Computed values

* clinosafflorite (CoAs₂): PBEsol shortest distance from Co to another atom 2.293 Å